First-principles data

## the product complex of the gas-phase ligand exchange Rh(CH2CHCH2)3 + SiH2Cl2 → Rh(CH2CHCH2)2Cl + SiH2ClCH2CHCH2, singlet
PBE0-D3(BJ)//ωB97X-D3(BJ) results
remark: not checked against measurements
enthalpy minus the summed enthalpies of the isolated reactants, all at 298 K: -21.2 kJ/mol

## reactant complex of the gas-phase ligand exchange Ir(EtCp)(chd) + Al(CH3)3 → Ir(CH3)(chd) + Al(EtCp)(CH3)2, singlet; chd: 1,3-cyclohexadiene
PBE0-D3(BJ)//ωB97X-D3(BJ) results
remark: not checked against measurements
enthalpy minus the summed enthalpies of the isolated reactants, all at 298 K: -26.6 kJ/mol

## gas-phase ligand-exchange intermediate (reactants TiI4 + Al(C2H5)3, products Ti(C2H5)I3 + Al(C2H5)2I), S = 0, new bonds formed and old bonds not yet broken
r2SCAN-D4//ωB97X-D3(BJ) results
remark: not checked against measurements
enthalpy minus the summed enthalpies of the isolated reactants, all at 298 K: -24.6 kJ/mol

## the reactant complex of the gas-phase ligand exchange Ir(acac)(cod) + BH3 → IrH(cod) + BH2OC(CH3)(CHC(CH3)(O)), singlet; acac: acetylacetonate, cod: 1,5-cyclooctadiene
ωB97M-V//ωB97X-D3(BJ) results
remark: not checked against measurements
enthalpy minus the summed enthalpies of the isolated reactants, all at 298 K: -61.6 kJ/mol

## the reactant complex of the gas-phase insertion ZrCl4 + SiF2 → Zr(SiClF2)Cl3, singlet
r2SCAN-D4//ωB97X-D3(BJ) results
remark: not checked against measurements
enthalpy minus the summed enthalpies of the isolated reactants, all at 298 K: -38.8 kJ/mol

## gas-phase ligand-exchange intermediate (reactants ZnCl2 + Al(C2H5)3, products Zn(C2H5)Cl + Al(C2H5)2Cl), S = 0, new bonds formed and old bonds not yet broken
PBE0-D3(BJ)//ωB97X-D3(BJ) results
remark: not checked against measurements
enthalpy minus the summed enthalpies of the isolated reactants, all at 298 K: -109.4 kJ/mol

## the reactant complex of the gas-phase reaction MoOF4 + SiF(OH)(OSiH3)2 → MoO(OSiF(OSiH3)2)F3 + HF, singlet; second reactant: a molecular model of a silanol beside a fluoride; surface modeled: silica
PW6B95-D3(BJ)//ωB97X-D3(BJ) results
remark: not checked against measurements
enthalpy minus the summed enthalpies of the isolated reactants, all at 298 K: -72.5 kJ/mol

## the product complex of the gas-phase ligand exchange WCl5 + Si2H6 → WHCl4 + SiH3SiH2Cl, doublet
ωB97M-V//ωB97X-D3(BJ) results
remark: not checked against measurements; strong spin-orbit coupling is left out
enthalpy minus the summed enthalpies of the isolated reactants, all at 298 K: -30.6 kJ/mol

## complex of Zr(CH3)Cl3 with Al(CH3)2Cl formed when ZrCl4 and Al(CH3)3 exchange ligands in the gas phase, singlet state
PW6B95-D3(BJ)//ωB97X-D3(BJ) results
remark: not checked against measurements
enthalpy minus the summed enthalpies of the isolated reactants, all at 298 K: -78.2 kJ/mol

## entrance-channel complex of the gas-phase RhCl(CO)2 + HI → RhI(CO)2 + HCl protolysis, singlet state
PW6B95-D3(BJ)//ωB97X-D3(BJ) results
remark: not checked against measurements
enthalpy minus the summed enthalpies of the isolated reactants, all at 298 K: -74.6 kJ/mol

## reactant complex of the gas-phase reaction Zr(N(CH3)2)4 + cyclo[NHSiH2NHSiH2] → Zr(NHSiH2NHSiH2N(CH3)2)(N(CH3)2)3, singlet; second reactant: a molecular model of a silazane ring of two Si; surface modeled: silicon nitride
PW6B95-D3(BJ)//ωB97X-D3(BJ) results
remark: not checked against measurements; a structure keeps a stray imaginary mode
enthalpy minus the summed enthalpies of the isolated reactants, all at 298 K: -73.2 kJ/mol

## reactant complex (RC) for the ligand-exchange reaction CuCl + SiH2Cl2 → CuH + SiHCl3 in the gas phase, singlet state
ωB97M-V//ωB97X-D3(BJ) results
remark: not checked against measurements
enthalpy minus the summed enthalpies of the isolated reactants, all at 298 K: -80.1 kJ/mol

## product complex of the gas-phase ligand exchange NbF5 + Al(N(CH3)2)3 → Nb(N(CH3)2)F4 + Al(N(CH3)2)2F, singlet state
PBE0-D3(BJ)//ωB97X-D3(BJ) results
remark: not checked against measurements
enthalpy minus the summed enthalpies of the isolated reactants, all at 298 K: -228.4 kJ/mol

## the reactant complex of the gas-phase reaction HfCp2Cl2 + SiH(OSiH3)3 → Hf(Si(OSiH3)3)Cp2Cl + HCl, singlet; second reactant: a molecular model of a hydride; surface modeled: silica
ωB97M-V//ωB97X-D3(BJ) results
remark: not checked against measurements
enthalpy minus the summed enthalpies of the isolated reactants, all at 298 K: -30.1 kJ/mol

## complex of IrHCl2 with SiH3SiH2Cl formed when IrCl3 and Si2H6 exchange ligands in the gas phase, S = 1
ωB97M-V//ωB97X-D3(BJ) results
remark: not checked against measurements; strong spin-orbit coupling is left out
enthalpy minus the summed enthalpies of the isolated reactants, all at 298 K: -157.9 kJ/mol

## intermediate of the gas-phase ligand exchange Ni(CH2CHCH2)Cp + AlCl3 → Ni(CH2CHCH2)Cl + AlCpCl2, S = 0, new bonds formed and old bonds not yet broken
ωB97M-V//ωB97X-D3(BJ) results
remark: not checked against measurements; spin-contaminated
enthalpy minus the summed enthalpies of the isolated reactants, all at 298 K: -77.8 kJ/mol

## reactant complex of the gas-phase protolysis Cu(Me-amd) + HI → CuI + HMe-amd, singlet; HMe-amd: N,N'-dimethylacetamidine, Me-amd: N,N'-dimethylacetamidinate
PBE0-D3(BJ)//ωB97X-D3(BJ) results
remark: not checked against measurements
enthalpy minus the summed enthalpies of the isolated reactants, all at 298 K: -107.2 kJ/mol

## the reactant complex of the gas-phase ligand exchange SiHCl3 + AlI3 → SiHCl2I + AlClI2, singlet
PBE0-D3(BJ)//ωB97X-D3(BJ) results
remark: not checked against measurements
enthalpy minus the summed enthalpies of the isolated reactants, all at 298 K: -31.8 kJ/mol

## intermediate of the gas-phase ligand exchange Mo(CH2CHCH2)Cp(CO)2 + AlH3 → MoH(CH2CHCH2)(CO)2 + AlH2Cp, S = 0, new bonds formed and old bonds not yet broken
r2SCAN-D4//ωB97X-D3(BJ) results
remark: not checked against measurements
enthalpy minus the summed enthalpies of the isolated reactants, all at 298 K: -42.8 kJ/mol

## reactant complex (RC) for NbCl5 + CH3CH(CH3)OH → Nb(CH3CH(CH3)O)Cl4 + HCl (protolysis, gas phase), singlet state
r2SCAN-D4//ωB97X-D3(BJ) results
remark: not checked against measurements
enthalpy minus the summed enthalpies of the isolated reactants, all at 298 K: -83.8 kJ/mol

## the reactant complex of the gas-phase ligand exchange Ru(Me-amd)2(CO)2 + SiH2Cl2 → Ru(Me-amd)Cl(CO)2 + SiH2ClN(C(CH3)(NCH3))(CH3), singlet; Me-amd: N,N'-dimethylacetamidinate
PW6B95-D3(BJ)//ωB97X-D3(BJ) results
remark: not checked against measurements
enthalpy minus the summed enthalpies of the isolated reactants, all at 298 K: -42.2 kJ/mol

## complex of Ga(CH3)2Cl with Ti(CH3)Cl3 formed when Ga(CH3)3 and TiCl4 exchange ligands in the gas phase, singlet state
ωB97M-V//ωB97X-D3(BJ) results
remark: not checked against measurements
enthalpy minus the summed enthalpies of the isolated reactants, all at 298 K: -56.1 kJ/mol

## PtCl(CO)2···HCl product complex formed by gas-phase abstraction from PtCl2(CO)2 by atomic hydrogen, multiplicity = 2
r2SCAN-D4//ωB97X-D3(BJ) results
remark: not checked against measurements; strong spin-orbit coupling is left out
enthalpy minus the summed enthalpies of the isolated reactants, all at 298 K: -116.4 kJ/mol

## product complex of the gas-phase protolysis Cu(dmap)2 + HCl → Cu(dmap)Cl + Hdmap, doublet; Hdmap: 1-dimethylamino-2-propanol, dmap: 1-dimethylamino-2-propoxide
PBE0-D3(BJ)//ωB97X-D3(BJ) results
remark: not checked against measurements
enthalpy minus the summed enthalpies of the isolated reactants, all at 298 K: -119.3 kJ/mol

## reactant complex (RC) for the ligand-exchange reaction RhCl(CO)2 + Zn(C2H5)2 → Rh(C2H5)(CO)2 + Zn(C2H5)Cl in the gas phase, singlet state
r2SCAN-D4//ωB97X-D3(BJ) results
remark: not checked against measurements
enthalpy minus the summed enthalpies of the isolated reactants, all at 298 K: -90.7 kJ/mol

## pre-reactive complex of the abstraction HfF4 + CH3 → HfF3 + CH3F in the gas phase, multiplicity = 2
r2SCAN-D4//ωB97X-D3(BJ) results
remark: not checked against measurements; strong spin-orbit coupling is left out
enthalpy minus the summed enthalpies of the isolated reactants, all at 298 K: -22.2 kJ/mol

## gas-phase adduct of MoCl4 with N2H4 preceding oxidative addition to form Mo(NH2)2Cl4, S = 1
r2SCAN-D4//ωB97X-D3(BJ) results
remark: not checked against measurements
enthalpy minus the summed enthalpies of the isolated reactants, all at 298 K: -116.3 kJ/mol

## post-reactive complex in the gas-phase reaction of Al(CH3)2Cl with HI to give Al(CH3)2I and HCl, singlet state
PW6B95-D3(BJ)//ωB97X-D3(BJ) results
remark: not checked against measurements
enthalpy minus the summed enthalpies of the isolated reactants, all at 298 K: -16.2 kJ/mol

## reactant complex (RC) for the ligand-exchange reaction MoO2F2 + BH3 → MoH(O)2F + BH2F in the gas phase, singlet state
ωB97M-V//ωB97X-D3(BJ) results
remark: not checked against measurements
enthalpy minus the summed enthalpies of the isolated reactants, all at 298 K: -78.4 kJ/mol

## complex of Ir(CH3)F5 with Al(CH3)2F formed when IrF6 and Al(CH3)3 exchange ligands in the gas phase, multiplicity = 4
r2SCAN-D4//ωB97X-D3(BJ) results
remark: not checked against measurements; strong spin-orbit coupling is left out
enthalpy minus the summed enthalpies of the isolated reactants, all at 298 K: -440.9 kJ/mol

## gas-phase ligand-exchange intermediate (reactants AlCl3 + AlH3, products AlHCl2 + AlH2Cl), S = 0, new bonds formed and old bonds not yet broken
PW6B95-D3(BJ)//ωB97X-D3(BJ) results
remark: not checked against measurements
enthalpy minus the summed enthalpies of the isolated reactants, all at 298 K: -141.2 kJ/mol

## complex of MoHF4 with BH2F formed when MoF5 and BH3 exchange ligands in the gas phase, multiplicity = 2
ωB97M-V//ωB97X-D3(BJ) results
remark: not checked against measurements
enthalpy minus the summed enthalpies of the isolated reactants, all at 298 K: -95.0 kJ/mol